- AlTc2 [No. 139]: DFT (r2SCAN) Tc 4d projected DOS at the Fermi level (states/eV per Tc atom) 0.72, Al 3p projected DOS at the Fermi level (states/eV per Al atom) 0.12
- Co2V4N [No. 227]: DFT (r2SCAN) V 3d projected DOS at the Fermi level (states/eV per V atom) 0.82, Co 3d projected DOS at the Fermi level (states/eV per Co atom) 0.68, N 2p projected DOS at the Fermi level (states/eV per N atom) 0.033
- Y4BiAs3 [P63/mmc]: r2SCAN+rVV10 Y 4d projected DOS at the Fermi level (states/eV per Y atom) 0.26, Bi 6s projected DOS at the Fermi level (states/eV per Bi atom) 0.002, Bi 6p projected DOS at the Fermi level (states/eV per Bi atom) 0.39, As 4s projected DOS at the Fermi level (states/eV per As atom) 0.001, As 4p projected DOS at the Fermi level (states/eV per As atom) 0.044
- Ag4PdLa5 [No. 123]: DFT (r2SCAN) La 5d projected DOS at the Fermi level (states/eV per La atom) 1.17, La 4f projected DOS at the Fermi level (states/eV per La atom) 0.13, Pd 4d projected DOS at the Fermi level (states/eV per Pd atom) 0.22, Ag 4d projected DOS at the Fermi level (states/eV per Ag atom) 0.076
- HfMg15 [No. 187]: DFT (r2SCAN) Hf 5d projected DOS at the Fermi level (states/eV per Hf atom) 2.05
- SnRhPt2 [No. 123]: DFT (r2SCAN) Pt 5d projected DOS at the Fermi level (states/eV per Pt atom) 0.69, Rh 4d projected DOS at the Fermi level (states/eV per Rh atom) 1.16, Sn 5s projected DOS at the Fermi level (states/eV per Sn atom) 0.008, Sn 5p projected DOS at the Fermi level (states/eV per Sn atom) 0.014
- Al3ZnAg4 [No. 139]: DFT (r2SCAN) Ag 4d projected DOS at the Fermi level (states/eV per Ag atom) 0.067, Zn 3d projected DOS at the Fermi level (states/eV per Zn atom) 0.008, Al 3p projected DOS at the Fermi level (states/eV per Al atom) 0.32
- Pt2LaSrGe4 [No. 38]: DFT (r2SCAN) Sr 4d projected DOS at the Fermi level (states/eV per Sr atom) 0.29, La 5d projected DOS at the Fermi level (states/eV per La atom) 0.48, La 4f projected DOS at the Fermi level (states/eV per La atom) 0.089, Pt 5d projected DOS at the Fermi level (states/eV per Pt atom) 0.25, Ge 4s projected DOS at the Fermi level (states/eV per Ge atom) 0.065, Ge 4p projected DOS at the Fermi level (states/eV per Ge atom) 0.30
- Ru5Ti2GeB2 [No. 127]: DFT (r2SCAN) Ti 3d projected DOS at the Fermi level (states/eV per Ti atom) 0.43, Ru 4d projected DOS at the Fermi level (states/eV per Ru atom) 0.57, Ge 4s projected DOS at the Fermi level (states/eV per Ge atom) 0.006, Ge 4p projected DOS at the Fermi level (states/eV per Ge atom) 0.11, B 2p projected DOS at the Fermi level (states/eV per B atom) 0.079
- SnPd6Ba2B [No. 166]: DFT (r2SCAN) Ba 5d projected DOS at the Fermi level (states/eV per Ba atom) 0.50, Pd 4d projected DOS at the Fermi level (states/eV per Pd atom) 0.32, Sn 5s projected DOS at the Fermi level (states/eV per Sn atom) 0.031, Sn 5p projected DOS at the Fermi level (states/eV per Sn atom) 1.08, B 2p projected DOS at the Fermi level (states/eV per B atom) 0.57
- SnPt4Y2Ge3 [No. 115]: DFT (r2SCAN) Y 4d projected DOS at the Fermi level (states/eV per Y atom) 0.84, Pt 5d projected DOS at the Fermi level (states/eV per Pt atom) 0.55, Sn 5s projected DOS at the Fermi level (states/eV per Sn atom) 0.10, Sn 5p projected DOS at the Fermi level (states/eV per Sn atom) 0.29, Ge 4s projected DOS at the Fermi level (states/eV per Ge atom) 0.060, Ge 4p projected DOS at the Fermi level (states/eV per Ge atom) 0.46
- In3Pt2Ca2 [No. 12]: DFT (r2SCAN) Ca 3d projected DOS at the Fermi level (states/eV per Ca atom) 0.24, Pt 5d projected DOS at the Fermi level (states/eV per Pt atom) 0.15, In 5s projected DOS at the Fermi level (states/eV per In atom) 0.043, In 5p projected DOS at the Fermi level (states/eV per In atom) 0.38
- Hf5Te8 [No. 12]: r2SCAN+rVV10 Hf 5d projected DOS at the Fermi level (states/eV per Hf atom) 0.84, Te 5s projected DOS at the Fermi level (states/eV per Te atom) 0.005, Te 5p projected DOS at the Fermi level (states/eV per Te atom) 0.086
- Ga4Mg2La3 [No. 12]: DFT (r2SCAN) La 5d projected DOS at the Fermi level (states/eV per La atom) 0.79, La 4f projected DOS at the Fermi level (states/eV per La atom) 0.068, Ga 4s projected DOS at the Fermi level (states/eV per Ga atom) 0.015, Ga 4p projected DOS at the Fermi level (states/eV per Ga atom) 0.39
- PtEuSb [No. 62]: DFT (r2SCAN) Eu 5d projected DOS at the Fermi level (states/eV per Eu atom) 0.31, Eu 4f projected DOS at the Fermi level (states/eV per Eu atom) 1.17, Pt 5d projected DOS at the Fermi level (states/eV per Pt atom) 0.29, Sb 5s projected DOS at the Fermi level (states/eV per Sb atom) 0.029, Sb 5p projected DOS at the Fermi level (states/eV per Sb atom) 0.38
- GaNiTi [No. 189]: DFT (r2SCAN) Ti 3d projected DOS at the Fermi level (states/eV per Ti atom) 0.77, Ni 3d projected DOS at the Fermi level (states/eV per Ni atom) 0.37, Ga 4s projected DOS at the Fermi level (states/eV per Ga atom) 0.014, Ga 4p projected DOS at the Fermi level (states/eV per Ga atom) 0.095
- Cu4SrBa3 [No. 156]: r2SCAN+rVV10 Ba 5d projected DOS at the Fermi level (states/eV per Ba atom) 0.72, Sr 4d projected DOS at the Fermi level (states/eV per Sr atom) 0.44, Cu 3d projected DOS at the Fermi level (states/eV per Cu atom) 0.047
- TaNi2Ir [Cmcm]: DFT (r2SCAN) Ta 5d projected DOS at the Fermi level (states/eV per Ta atom) 0.17, Ni 3d projected DOS at the Fermi level (states/eV per Ni atom) 0.30, Ir 5d projected DOS at the Fermi level (states/eV per Ir atom) 0.19
- Ca2Ni3AuGe4 [P-4m2]: DFT (r2SCAN) Ca 3d projected DOS at the Fermi level (states/eV per Ca atom) 0.34, Ni 3d projected DOS at the Fermi level (states/eV per Ni atom) 0.55, Au 5d projected DOS at the Fermi level (states/eV per Au atom) 0.17, Ge 4s projected DOS at the Fermi level (states/eV per Ge atom) 0.031, Ge 4p projected DOS at the Fermi level (states/eV per Ge atom) 0.43
- Al2Ni9Sc [No. 123]: DFT (r2SCAN) Sc 3d projected DOS at the Fermi level (states/eV per Sc atom) 0.19, Ni 3d projected DOS at the Fermi level (states/eV per Ni atom) 0.67, Al 3p projected DOS at the Fermi level (states/eV per Al atom) 0.12
- Mg3RhAg2In3 [P-62m]: DFT (r2SCAN) Rh 4d projected DOS at the Fermi level (states/eV per Rh atom) 0.52, Ag 4d projected DOS at the Fermi level (states/eV per Ag atom) 0.026, In 5s projected DOS at the Fermi level (states/eV per In atom) 0.070, In 5p projected DOS at the Fermi level (states/eV per In atom) 0.36
- AgPt2Y [No. 139]: DFT (r2SCAN) Y 4d projected DOS at the Fermi level (states/eV per Y atom) 0.37, Pt 5d projected DOS at the Fermi level (states/eV per Pt atom) 0.16, Ag 4d projected DOS at the Fermi level (states/eV per Ag atom) 0.024
- Al2Pd [No. 62]: DFT (r2SCAN) Pd 4d projected DOS at the Fermi level (states/eV per Pd atom) 0.15, Al 3p projected DOS at the Fermi level (states/eV per Al atom) 0.16
- NiFeSc2C [No. 123]: DFT (r2SCAN) Sc 3d projected DOS at the Fermi level (states/eV per Sc atom) 0.59, Fe 3d projected DOS at the Fermi level (states/eV per Fe atom) 0.66, Ni 3d projected DOS at the Fermi level (states/eV per Ni atom) 0.58, C 2p projected DOS at the Fermi level (states/eV per C atom) 0.17
- Zn3RhBa2 [No. 69]: DFT (r2SCAN) Ba 5d projected DOS at the Fermi level (states/eV per Ba atom) 0.90, Rh 4d projected DOS at the Fermi level (states/eV per Rh atom) 0.49, Zn 3d projected DOS at the Fermi level (states/eV per Zn atom) 0.009
- AgPt2Ca4 [No. 166]: DFT (r2SCAN) Ca 3d projected DOS at the Fermi level (states/eV per Ca atom) 0.26, Pt 5d projected DOS at the Fermi level (states/eV per Pt atom) 0.093, Ag 4d projected DOS at the Fermi level (states/eV per Ag atom) 0.011
- Rh5Fe2V [No. 55]: DFT (r2SCAN) V 3d projected DOS at the Fermi level (states/eV per V atom) 0.65, Fe 3d projected DOS at the Fermi level (states/eV per Fe atom) 0.27, Rh 4d projected DOS at the Fermi level (states/eV per Rh atom) 0.39
- Sn5AuP4 [No. 139]: DFT (r2SCAN) Au 5d projected DOS at the Fermi level (states/eV per Au atom) 0.068, Sn 5s projected DOS at the Fermi level (states/eV per Sn atom) 0.14, Sn 5p projected DOS at the Fermi level (states/eV per Sn atom) 0.29, P 3p projected DOS at the Fermi level (states/eV per P atom) 0.33
- La6CBi2N [No. 225]: r2SCAN+rVV10 La 5d projected DOS at the Fermi level (states/eV per La atom) 0.94, La 4f projected DOS at the Fermi level (states/eV per La atom) 0.14, C 2p projected DOS at the Fermi level (states/eV per C atom) 0.12, Bi 6s projected DOS at the Fermi level (states/eV per Bi atom) 0.017, Bi 6p projected DOS at the Fermi level (states/eV per Bi atom) 0.14, N 2p projected DOS at the Fermi level (states/eV per N atom) 0.098
- Fe6NbP4 [No. 187]: DFT (r2SCAN) Nb 4d projected DOS at the Fermi level (states/eV per Nb atom) 0.38, Fe 3d projected DOS at the Fermi level (states/eV per Fe atom) 0.33, P 3p projected DOS at the Fermi level (states/eV per P atom) 0.060
- CaNiGa2 [Cmcm]: DFT (r2SCAN) Ca 3d projected DOS at the Fermi level (states/eV per Ca atom) 0.34, Ni 3d projected DOS at the Fermi level (states/eV per Ni atom) 0.42, Ga 4s projected DOS at the Fermi level (states/eV per Ga atom) 0.049, Ga 4p projected DOS at the Fermi level (states/eV per Ga atom) 0.40
- Bi2PtPd5 [No. 55]: DFT (r2SCAN) Pd 4d projected DOS at the Fermi level (states/eV per Pd atom) 0.72, Pt 5d projected DOS at the Fermi level (states/eV per Pt atom) 0.69, Bi 6s projected DOS at the Fermi level (states/eV per Bi atom) 0.068, Bi 6p projected DOS at the Fermi level (states/eV per Bi atom) 1.05